Relaxed structures from a DFT study of Ag on Si's site next to interstitial H in Si (Fd-3m)

They can include metastable forms and reference structures, such as a clean host or a free molecule. Learned potentials proposed many of the starting structures, and made any amorphous part.

A periodic cell (AgHSi255, net moment 2 μB), relaxed in HSE06:
257
Lattice="-10.8781 10.8781 10.8781 10.8781 -10.8781 10.8781 10.8781 10.8781 -10.8781" pbc="T T T"
Si 9.518 9.519 -9.518
Si 10.895 8.176 -8.16
Si 8.157 10.878 -8.158
Si 9.547 6.828 -6.795
Si 5.441 5.446 -5.436
Si 10.881 5.44 -5.44
Si 8.159 8.162 -5.44
Si 5.438 16.314 -5.439
Si 9.523 4.08 -4.078
Si 6.799 6.803 -4.078
Si 12.24 6.796 -4.083
Si 9.515 9.521 -4.083
Si 6.789 12.239 -4.088
Si 4.078 14.957 -4.079
Si 4.08 4.13 -4.027
Si 5.441 2.722 -2.711
Si 10.881 2.718 -2.718
Si 16.316 2.718 -2.72
Si 8.156 5.437 -2.721
Si 13.597 5.423 -2.735
Si 2.721 5.481 -2.677
Si 5.437 8.162 -2.718
Si 10.872 8.153 -2.729
Si 2.718 10.878 -2.719
Si 8.142 10.878 -2.735
Si 5.437 13.597 -2.72
Si 2.719 16.316 -2.718
Si 4.081 1.362 -1.355
Si 14.957 1.358 -1.36
Si 1.359 4.08 -1.359
Si 6.799 4.08 -1.354
Si 12.24 4.075 -1.362
Si 17.676 4.077 -1.36
Si 9.515 6.796 -1.362
Si 14.959 6.772 -1.386
Si 1.359 9.519 -1.359
Si 6.794 9.52 -1.362
Si 12.23 9.51 -1.373
Si 4.077 12.238 -1.36
Si 9.491 12.24 -1.386
Si 1.36 14.957 -1.36
Si 6.796 14.957 -1.36
Si 9.547 1.363 -1.33
Si 20.383 1.359 -1.347
Si 4.082 6.828 -1.33
Si 4.078 17.665 -1.347
Si -0.002 0 0.001
Si 5.439 -0.002 0.001
Si 10.895 -0.002 0.018
Si 16.316 -0.001 0
Si 2.717 2.72 0.001
Si 8.16 2.718 0.005
Si 13.599 2.717 0.001
Si 19.028 2.72 0.008
Si -0.002 5.439 0.001
Si 5.437 5.441 0.005
Si 10.872 5.43 -0.005
Si 16.317 5.437 -0.001
Si 13.587 8.115 -0.044
Si 2.717 8.176 0.018
Si 8.148 8.153 -0.005
Si 0 10.878 -0.001
Si 5.436 10.88 0
Si 10.833 10.868 -0.044
Si 2.718 13.597 0
Si 8.155 13.598 -0.001
Si 0 16.317 -0.001
Si 5.439 16.31 0.008
Si 4.079 -1.361 1.36
Si 9.518 -1.36 1.361
Si 14.957 -1.36 1.36
Si 1.358 1.36 1.36
Si 6.798 1.358 1.361
Si 12.248 1.36 1.371
Si 17.671 1.358 1.364
Si -1.361 4.079 1.361
Si 4.077 4.079 1.361
Si 9.515 4.075 1.363
Si 14.957 4.077 1.359
Si 1.359 6.799 1.361
Si 6.794 6.796 1.363
Si 12.229 6.786 1.353
Si -1.36 9.518 1.36
Si 4.079 9.529 1.371
Si 9.504 9.51 1.353
Si 1.359 12.238 1.36
Si 6.796 12.238 1.359
Si -1.36 14.959 1.361
Si 4.077 14.953 1.364
Si 1.36 17.677 1.36
Si 5.438 -2.72 2.72
Si 10.876 -2.719 2.72
Si 16.317 -2.719 2.718
Si 2.724 0.005 2.718
Si 8.158 0 2.72
Si 13.602 -0.002 2.725
Si -0.001 2.719 2.72
Si 5.434 2.715 2.719
Si 10.878 2.718 2.722
Si 16.315 2.719 2.722
Si -2.72 5.438 2.72
Si 2.719 5.439 2.72
Si 8.141 5.422 2.72
Si 13.593 5.434 2.716
Si 10.832 8.113 2.711
Si 0 8.157 2.72
Si 5.436 8.159 2.722
Si -2.716 10.88 2.722
Si 2.717 10.883 2.725
Si 8.153 10.874 2.716
Si 0 13.598 2.718
Si 5.438 13.596 2.721
Si 2.719 16.317 2.72
Si -2.678 16.359 2.722
Si 4.079 -4.08 4.078
Si 9.505 -4.067 4.079
Si 14.958 -4.076 4.082
Si 6.793 -1.356 4.079
Si 12.237 -1.36 4.08
Si 17.676 -1.36 4.078
Si 1.37 -1.349 4.08
Si -1.361 1.36 4.078
Si 4.079 1.36 4.08
Si 9.517 1.358 4.08
Si 14.957 1.36 4.08
Si -4.08 4.079 4.079
Si 1.363 4.075 4.079
Si 6.788 4.069 4.081
Si 12.236 4.078 4.081
Si -1.348 6.787 4.079
Si 4.077 6.798 4.08
Si 9.489 6.77 4.082
Si 14.954 6.79 4.077
Si -4.061 9.498 4.071
Si 1.359 9.517 4.08
Si 6.796 9.517 4.081
Si 12.174 9.455 4.074
Si -1.357 12.239 4.082
Si 4.079 12.238 4.08
Si 9.509 12.235 4.077
Si -4.029 15.008 4.08
Si 1.359 14.957 4.078
Si 10.86 -5.424 5.438
Si 2.721 -2.72 5.437
Si 8.15 -2.712 5.44
Si 13.595 -2.719 5.44
Si -0.001 0.002 5.437
Si 5.437 0.002 5.44
Si 10.877 -0.001 5.439
Si 16.313 -0.002 5.436
Si -2.721 2.719 5.438
Si 2.72 2.718 5.44
Si 8.157 2.718 5.439
Si 13.599 2.72 5.438
Si 0.007 5.431 5.44
Si 5.437 5.438 5.439
Si 10.875 5.437 5.44
Si -2.705 8.142 5.438
Si 2.718 8.158 5.439
Si 8.155 8.156 5.44
Si 13.595 8.153 5.431
Si 0 10.876 5.44
Si 5.439 10.88 5.438
Si 10.872 10.876 5.431
Si -2.713 13.6 5.442
Si 2.717 13.593 5.436
Si 8.155 13.597 5.44
Si -5.298 10.767 5.581
Si 6.798 -4.08 6.797
Si 12.238 -4.079 6.801
Si 4.079 -1.362 6.797
Si 9.517 -1.359 6.799
Si 14.955 -1.36 6.799
Si 1.357 1.36 6.797
Si 6.798 1.359 6.799
Si 12.241 1.359 6.794
Si -1.361 4.079 6.797
Si 4.078 4.079 6.799
Si 9.517 4.077 6.799
Si -4.081 6.798 6.798
Si 1.36 6.797 6.799
Si 6.796 6.798 6.799
Si 12.237 6.798 6.799
Si -6.808 9.498 6.818
Si -1.36 9.518 6.801
Si 4.077 9.522 6.794
Si 9.517 9.518 6.799
Si 1.359 12.236 6.799
Si 6.798 12.237 6.8
Si 4.08 14.947 6.79
Si -4.029 12.238 6.851
Si 10.86 -8.161 8.174
Si 8.158 -5.44 8.158
Si 5.439 -2.722 8.157
Si 10.876 -2.719 8.159
Si 2.715 -0.004 8.154
Si 8.159 0 8.159
Si -0.003 2.72 8.156
Si 5.438 2.719 8.157
Si 10.885 2.72 8.151
Si -2.721 5.439 8.159
Si 2.719 5.439 8.159
Si 8.157 5.438 8.159
Si -5.442 8.142 8.174
Si 0.001 8.157 8.159
Si 5.439 8.166 8.151
Si 10.878 8.159 8.158
Si -8.157 10.88 8.164
Si -2.678 10.879 8.201
Si 2.719 10.878 8.159
Si 8.157 10.878 8.16
Si 9.517 -4.08 9.519
Si 6.798 -1.36 9.518
Si 4.076 1.357 9.51
Si 9.53 1.359 9.507
Si 1.359 4.079 9.518
Si 6.797 4.078 9.519
Si -1.36 6.798 9.519
Si 4.078 6.811 9.507
Si 9.517 6.799 9.518
Si -9.519 9.518 9.52
Si -4.078 9.518 9.519
Si 1.36 9.518 9.52
Si 6.798 9.519 9.518
Si 8.157 -2.719 10.879
Si 5.43 -0.002 10.873
Si 2.717 2.711 10.873
Si 8.173 2.718 10.862
Si 0 5.438 10.879
Si 5.437 5.454 10.862
Si -8.159 8.157 10.879
Si -2.72 8.157 10.88
Si 2.719 8.159 10.878
Si 8.158 8.159 10.877
Si 6.798 -4.08 12.238
Si 4.073 -1.422 12.176
Si 1.297 1.354 12.176
Si 6.817 1.351 12.217
Si -1.361 4.079 12.238
Si 4.07 4.098 12.217
Si -4.08 6.798 12.239
Si 1.359 6.799 12.239
Si 6.8 6.799 12.239
Si 2.535 -0.184 13.415
Si 5.582 2.862 13.485
Si 5.43 -2.725 13.597
Si -0.007 2.711 13.597
Si -2.721 5.44 13.599
Si 2.721 5.443 13.6
H 3.384 0.666 14.274
Si 1.338 4.098 14.949
Si -4.08 4.079 14.957
Ag 4.487 1.771 15.367
Si -5.44 5.438 16.316
Si 2.604 2.864 16.462
Si 1.338 1.35 17.697
Si -1.361 4.078 17.676

A periodic cell (AgHSi255), relaxed in HSE06:
257
Lattice="-10.8781 10.8781 10.8781 10.8781 -10.8781 10.8781 10.8781 10.8781 -10.8781" pbc="T T T"
Si 8.162 10.873 -8.163
Si 12.178 9.44 -6.806
Si 6.801 9.52 -6.799
Si 13.591 8.134 -5.436
Si 8.164 8.16 -5.442
Si 14.957 4.075 -4.075
Si 6.8 6.806 -4.085
Si 12.232 6.785 -4.072
Si 9.529 9.521 -4.082
Si 6.805 12.241 -4.082
Si 5.443 8.193 -2.752
Si 10.872 2.717 -2.714
Si 16.315 2.717 -2.715
Si 8.159 5.442 -2.725
Si 13.597 5.429 -2.71
Si 10.88 8.157 -2.717
Si 8.169 10.883 -2.725
Si 5.443 13.598 -2.722
Si 9.506 1.363 -1.354
Si 14.953 1.359 -1.355
Si 6.794 4.087 -1.369
Si 12.234 4.073 -1.355
Si 17.678 4.074 -1.353
Si 9.516 6.799 -1.359
Si 4.076 6.85 -1.409
Si 6.804 9.528 -1.368
Si 4.08 12.239 -1.365
Si 4.082 17.645 -1.391
Si 14.954 6.749 -1.308
Si 12.23 9.511 -1.341
Si 5.441 5.51 -0.073
Si 5.423 0.014 0.006
Si 10.858 0 0.01
Si 16.316 0.002 0.004
Si 2.713 2.722 -0.025
Si 8.138 2.724 0.007
Si 13.592 2.714 0.007
Si 0.002 5.442 -0.002
Si 10.876 5.437 0.001
Si 16.321 5.406 0.034
Si 13.598 8.148 0.012
Si 2.721 8.17 -0.01
Si 8.16 8.168 -0.005
Si 0.02 10.878 0.023
Si 5.442 10.882 -0.006
Si 2.72 13.596 -0.004
Si 2.711 18.988 -0.049
Si 4.05 4.192 1.244
Si 1.299 1.352 1.28
Si 1.356 17.658 1.349
Si 14.955 -1.355 1.365
Si 9.481 -1.342 1.378
Si 6.746 1.398 1.388
Si 12.227 1.357 1.363
Si 17.679 1.359 1.362
Si -1.35 4.077 1.362
Si 9.511 4.084 1.361
Si 14.953 4.059 1.38
Si 1.352 6.817 1.352
Si 6.801 6.81 1.352
Si 12.235 6.795 1.367
Si -1.361 9.521 1.365
Si 4.081 9.524 1.355
Si 9.517 9.523 1.363
Si 1.374 12.24 1.373
Si 6.806 12.24 1.351
Si -1.359 14.953 1.367
Si 4.081 14.954 1.353
Si 2.519 -0.2 2.519
Si 5.464 2.998 2.586
Si 5.423 -2.714 2.734
Si 10.858 -2.71 2.719
Si 16.316 -2.716 2.722
Si 8.107 0.025 2.745
Si 13.591 0 2.72
Si 0.013 2.705 2.714
Si 10.866 2.718 2.72
Si 16.321 2.711 2.73
Si -2.71 5.433 2.725
Si 13.594 5.433 2.725
Si 2.722 5.467 2.701
Si 8.204 5.495 2.718
Si -0.001 8.166 2.721
Si 5.442 8.166 2.713
Si 10.898 8.181 2.72
Si -2.721 10.878 2.724
Si 2.727 10.879 2.725
Si 8.157 10.882 2.72
Si 0.002 13.595 2.725
Si 5.442 13.597 2.713
Si 2.718 16.308 2.715
Si -0.043 18.981 2.707
H 3.313 0.68 3.398
Si 9.507 -4.074 4.082
Si 14.954 -4.075 4.079
Si 12.227 -1.357 4.077
Si 6.747 -1.333 4.119
Si -1.353 1.355 4.074
Si 9.502 1.365 4.085
Si 14.955 1.357 4.076
Si 1.424 4.044 4.054
Si -4.073 4.076 4.082
Si 12.229 4.075 4.079
Si 6.839 4.154 4.058
Si -1.338 6.784 4.08
Si 4.084 6.81 4.077
Si 9.549 6.836 4.081
Si 14.958 6.793 4.081
Si -4.072 9.509 4.081
Si 1.361 9.522 4.082
Si 6.797 9.523 4.079
Si -1.36 12.236 4.082
Si 4.083 12.24 4.079
Si 1.361 14.953 4.082
Si -1.386 17.645 4.081
Si 4.075 17.663 4.08
Ag 4.661 1.599 4.32
Si 10.872 -5.434 5.437
Si 16.316 -5.434 5.436
Si 8.139 -2.714 5.445
Si 13.592 -2.713 5.434
Si 0.014 -0.005 5.424
Si 10.866 0 5.439
Si 16.321 0.01 5.431
Si -2.709 2.717 5.437
Si 8.127 2.713 5.434
Si 13.592 2.712 5.432
Si -5.435 5.436 5.44
Si 0.039 5.414 5.428
Si 10.87 5.434 5.437
Si 5.46 5.467 5.438
Si -2.706 8.147 5.44
Si 2.721 8.163 5.439
Si 8.163 8.17 5.437
Si 13.597 8.153 5.438
Si -5.436 10.871 5.439
Si -0.001 10.878 5.442
Si 5.433 10.879 5.438
Si -2.723 13.593 5.44
Si 2.72 13.595 5.442
Si 8.155 13.598 5.435
Si -0.004 16.307 5.441
Si 5.438 16.31 5.442
Si 2.801 2.768 5.487
Si 5.466 -0.135 5.719
Si 14.957 -6.794 6.795
Si 6.795 -4.089 6.807
Si 12.234 -4.075 6.793
Si 9.512 -1.359 6.804
Si 14.954 -1.34 6.779
Si 1.424 1.334 6.764
Si 12.23 1.36 6.795
Si -1.335 4.07 6.789
Si 4.128 4.115 6.835
Si 9.499 4.072 6.792
Si 14.959 4.066 6.786
Si -4.071 6.794 6.799
Si 1.371 6.793 6.797
Si 6.806 6.818 6.805
Si 12.235 6.789 6.792
Si -6.797 9.511 6.796
Si -1.358 9.515 6.802
Si 4.074 9.523 6.803
Si 9.519 9.524 6.794
Si -4.08 12.233 6.799
Si 1.356 12.238 6.803
Si 6.788 12.24 6.79
Si -1.363 14.952 6.799
Si 4.05 -1.476 6.912
Si 6.84 1.337 6.875
Si 13.597 -5.43 8.148
Si 0.039 2.708 8.134
Si 13.596 5.419 8.138
Si 10.873 8.151 8.146
Si 8.142 10.878 8.141
Si 8.16 -5.445 8.162
Si 5.442 -2.793 8.231
Si 10.877 -2.72 8.158
Si 2.722 -0.019 8.188
Si 8.205 -0.003 8.216
Si 13.595 0.006 8.153
Si 5.461 2.717 8.188
Si 10.87 2.718 8.155
Si -2.704 5.433 8.153
Si 8.154 5.439 8.159
Si 2.731 5.457 8.177
Si -5.435 8.156 8.159
Si 0.002 8.153 8.158
Si 5.437 8.168 8.163
Si -2.722 10.875 8.162
Si 2.712 10.879 8.166
Si -5.44 13.6 8.151
Si 12.231 -6.792 9.504
Si 9.517 -4.079 9.519
Si 6.802 -1.368 9.531
Si 12.236 -1.353 9.515
Si -1.338 1.36 9.504
Si 4.084 1.357 9.53
Si -4.071 4.079 9.514
Si 1.371 4.077 9.513
Si 6.806 4.085 9.538
Si 12.235 4.072 9.509
Si -1.361 6.801 9.521
Si 4.084 6.815 9.535
Si 9.517 6.795 9.515
Si -4.087 9.526 9.527
Si 1.349 9.52 9.526
Si 6.795 9.523 9.519
Si 12.234 9.506 9.499
Si -6.804 12.238 9.504
Si 9.492 12.24 9.487
Si 9.549 1.362 9.556
Si 10.835 10.865 10.822
Si 8.163 -8.162 10.88
Si 8.161 -2.725 10.888
Si -0.001 0.001 10.886
Si 5.442 -0.007 10.887
Si -2.706 2.72 10.867
Si 2.721 2.719 10.883
Si 8.164 2.717 10.891
Si -5.435 5.439 10.876
Si 0.002 5.438 10.873
Si 5.438 5.443 10.888
Si 10.873 5.427 10.871
Si -2.728 8.163 10.883
Si 2.714 8.168 10.887
Si 8.151 8.153 10.873
Si 6.804 -4.088 12.248
Si 4.081 -1.365 12.244
Si 1.361 1.362 12.242
Si 6.797 1.359 12.243
Si -1.358 4.082 12.235
Si 4.074 4.083 12.243
Si -4.087 6.807 12.246
Si 1.349 6.806 12.239
Si 6.796 6.8 12.244
Si -6.805 9.451 12.171
Si 9.511 9.508 12.228
Si 5.442 -2.726 13.603
Si 2.727 0.005 13.599
Si -0.001 2.722 13.598
Si 5.433 2.718 13.599
Si -2.722 5.442 13.595
Si 2.712 5.446 13.598
Si 8.142 5.421 13.598
Si 1.373 -1.348 14.959
Si -1.361 1.362 14.956
Si 4.082 1.359 14.959
Si -4.08 4.079 14.953
Si 1.356 4.083 14.957
Si 6.788 4.07 14.96
Si 0.002 0.004 16.314
Si 2.72 2.722 16.315
Si 1.36 1.362 17.672
Si -1.363 4.08 17.671
Si 2.718 -0.005 19.027
Si -0.004 2.721 19.026

A periodic cell (AgHSi255, charge -1, net moment 1 μB), relaxed in HSE06:
257
Lattice="-10.8781 10.8781 10.8781 10.8781 -10.8781 10.8781 10.8781 10.8781 -10.8781" pbc="T T T"
Si 14.951 6.799 -6.797
Si 12.113 9.393 -6.84
Si 9.518 12.233 -6.797
Si 13.585 8.164 -5.452
Si 10.884 10.865 -5.454
Si 8.153 8.157 -5.441
Si 4.076 4.079 -4.077
Si 14.961 4.081 -4.078
Si 6.795 6.802 -4.083
Si 12.238 6.8 -4.084
Si 9.52 9.519 -4.084
Si 6.8 12.242 -4.079
Si 5.441 2.722 -2.718
Si 16.319 2.721 -2.717
Si 2.718 5.442 -2.719
Si 8.161 5.442 -2.729
Si 13.598 5.439 -2.72
Si 5.437 8.182 -2.743
Si 10.879 8.16 -2.721
Si 8.159 10.88 -2.721
Si 5.44 13.601 -2.717
Si 4.079 1.361 -1.357
Si 14.956 1.36 -1.36
Si 1.364 4.075 -1.354
Si 6.806 4.088 -1.368
Si 12.24 4.08 -1.364
Si 4.081 6.832 -1.393
Si 9.519 6.801 -1.363
Si 1.361 9.518 -1.357
Si 6.799 9.522 -1.365
Si 4.079 12.238 -1.361
Si 4.078 17.667 -1.368
Si 14.959 6.783 -1.344
Si 9.507 12.24 -1.349
Si 5.446 0.02 0.013
Si 10.873 0.002 0.001
Si 16.316 0.001 -0.001
Si 2.737 2.73 0.01
Si 8.198 2.722 -0.044
Si 13.596 2.719 0
Si 0.005 5.439 0.003
Si 10.882 5.441 -0.003
Si 16.318 5.429 0.011
Si 5.441 5.486 -0.05
Si 2.721 8.157 -0.001
Si 8.16 8.164 -0.003
Si 0.012 10.878 0.013
Si 5.439 10.878 -0.001
Si 2.719 13.597 -0.001
Si 8.152 13.599 0.008
Si 2.722 19.026 -0.01
Si 1.336 1.374 1.346
Si 6.837 1.405 1.317
Si 4.12 4.13 1.306
Si 1.352 17.663 1.35
Si 14.955 -1.351 1.367
Si 9.503 -1.346 1.37
Si 12.233 1.362 1.36
Si 17.677 1.361 1.358
Si -1.348 4.078 1.37
Si 9.52 4.086 1.353
Si 14.956 4.074 1.365
Si 1.37 6.789 1.368
Si 6.805 6.803 1.352
Si 12.24 6.8 1.361
Si -1.358 9.515 1.36
Si 4.082 9.516 1.36
Si 9.519 9.522 1.36
Si 1.369 12.237 1.368
Si 6.795 12.238 1.363
Si -1.361 14.952 1.363
Si 4.08 14.959 1.357
Si 2.532 -0.184 2.605
Si 5.522 2.821 2.594
Si 5.443 -2.705 2.747
Si 10.87 -2.715 2.717
Si 16.314 -2.717 2.722
Si 8.133 0.021 2.72
Si 13.593 0.006 2.723
Si 19.036 -0.001 2.717
Si 0.012 2.724 2.744
Si 10.872 2.723 2.718
Si 16.318 2.72 2.72
Si -2.714 5.439 2.722
Si 2.739 5.422 2.715
Si 13.596 5.438 2.722
Si 8.186 5.468 2.722
Si 0.003 8.154 2.717
Si 5.442 8.155 2.717
Si 10.891 8.173 2.719
Si -2.719 10.875 2.72
Si 2.725 10.875 2.724
Si 8.157 10.878 2.721
Si 0.002 13.595 2.722
Si 5.439 13.599 2.719
Si 2.718 16.316 2.717
Si -0.097 18.94 2.697
H 2.97 0.236 4.035
Ag 4.214 1.474 4.021
Si 6.819 4.102 4.036
Si 9.515 -4.073 4.084
Si 14.953 -4.078 4.08
Si 12.232 -1.358 4.078
Si 17.675 -1.357 4.078
Si 6.769 -1.312 4.115
Si 9.509 1.365 4.079
Si 14.955 1.366 4.077
Si -4.076 4.079 4.08
Si 1.407 4.053 4.107
Si 12.234 4.08 4.08
Si -1.353 6.796 4.083
Si 4.084 6.793 4.078
Si 9.539 6.82 4.075
Si -4.079 9.517 4.081
Si 1.361 9.514 4.079
Si 6.799 9.516 4.08
Si -1.36 12.235 4.08
Si 4.086 12.237 4.077
Si 1.362 14.956 4.079
Si -1.418 17.619 4.084
Si 5.439 -5.435 5.44
Si 10.876 -5.436 5.438
Si 16.311 -5.441 5.439
Si 8.15 -2.704 5.432
Si 13.593 -2.716 5.437
Si 10.871 0.002 5.436
Si 16.317 0.012 5.432
Si -2.716 2.72 5.44
Si 8.139 2.725 5.428
Si 13.594 2.72 5.438
Si -5.437 5.439 5.439
Si 0.016 5.431 5.431
Si 5.447 5.425 5.427
Si 10.875 5.442 5.44
Si -2.717 8.157 5.439
Si 2.721 8.153 5.436
Si 8.161 8.158 5.439
Si -5.439 10.876 5.441
Si 0.002 10.875 5.438
Si 5.439 10.876 5.439
Si -2.722 13.593 5.439
Si 2.73 13.598 5.433
Si -0.002 16.311 5.438
Si 5.445 0.011 5.548
Si 2.736 2.733 5.535
Si 9.518 -6.797 6.8
Si 6.797 -4.071 6.798
Si 12.236 -4.079 6.799
Si 4.079 -1.373 6.818
Si 9.514 -1.356 6.802
Si 14.954 -1.343 6.783
Si 1.357 1.356 6.808
Si 6.824 1.359 6.835
Si 12.233 1.358 6.796
Si -1.35 4.077 6.797
Si 4.086 4.103 6.831
Si 9.508 4.075 6.789
Si 14.957 4.076 6.795
Si -4.077 6.799 6.8
Si 1.364 6.795 6.801
Si 6.795 6.792 6.79
Si 12.237 6.798 6.799
Si -6.799 9.517 6.801
Si -1.36 9.517 6.8
Si 4.076 9.516 6.797
Si 9.517 9.519 6.799
Si -4.08 12.235 6.802
Si 1.374 12.236 6.785
Si 6.795 12.239 6.795
Si -1.358 14.954 6.795
Si 0.02 13.596 8.138
Si 10.878 -8.156 8.16
Si 8.157 -5.434 8.157
Si 5.425 -2.738 8.173
Si 10.876 -2.717 8.158
Si 2.715 -0.007 8.165
Si 8.18 0.007 8.185
Si 13.595 0.002 8.157
Si -0.011 2.705 8.166
Si 5.448 2.726 8.171
Si 10.872 2.717 8.153
Si -2.714 5.438 8.157
Si 8.155 5.437 8.156
Si 13.597 5.433 8.153
Si 2.727 5.458 8.18
Si -5.437 8.159 8.161
Si 0.002 8.157 8.158
Si 5.436 8.154 8.153
Si 10.878 8.159 8.16
Si -8.157 10.88 8.16
Si -2.718 10.877 8.16
Si 2.72 10.877 8.158
Si 8.151 10.878 8.153
Si 6.803 -6.798 9.522
Si 9.52 -4.08 9.521
Si 1.359 -1.36 9.524
Si 6.796 -1.362 9.514
Si 4.079 1.36 9.517
Si 9.536 1.358 9.538
Si -4.078 4.084 9.521
Si 1.359 4.076 9.512
Si 6.801 4.082 9.529
Si 12.235 4.071 9.51
Si -1.361 6.801 9.521
Si 4.077 6.815 9.536
Si 9.515 6.796 9.515
Si -9.518 9.519 9.519
Si -4.086 9.525 9.526
Si 1.357 9.52 9.522
Si 6.79 9.517 9.511
Si -1.332 12.241 9.489
Si 9.508 12.237 9.509
Si 8.165 -8.156 10.883
Si 2.721 -2.722 10.881
Si 8.156 -2.719 10.877
Si -0.003 0.002 10.88
Si 5.438 -0.002 10.876
Si 2.718 2.719 10.876
Si 8.161 2.717 10.882
Si -5.437 5.447 10.883
Si 0 5.437 10.875
Si 5.436 5.442 10.882
Si 10.875 5.428 10.869
Si -2.721 8.165 10.882
Si 2.718 8.17 10.889
Si 8.147 8.156 10.869
Si 10.866 10.882 10.867
Si 6.801 -4.081 12.241
Si 4.081 -1.36 12.238
Si 1.359 1.362 12.238
Si 6.797 1.356 12.238
Si -1.362 4.083 12.24
Si 4.074 4.079 12.238
Si -4.083 6.813 12.249
Si 1.355 6.802 12.238
Si 6.792 6.798 12.241
Si -6.786 9.496 12.226
Si 9.504 9.511 12.228
Si 5.44 -2.721 13.599
Si 2.72 0.001 13.596
Si -0.002 2.721 13.598
Si 5.424 2.706 13.595
Si -2.72 5.445 13.6
Si 2.715 5.441 13.597
Si 8.121 5.402 13.595
Si 4.08 -4.08 14.958
Si 1.366 -1.353 14.959
Si -1.361 1.361 14.958
Si 4.073 1.354 14.96
Si -4.08 4.083 14.957
Si 1.358 4.08 14.959
Si 6.774 4.055 14.96
Si 2.72 -2.719 16.318
Si 0 0.002 16.318
Si -2.721 2.722 16.317
Si 2.717 2.72 16.318
Si 1.358 1.361 17.679
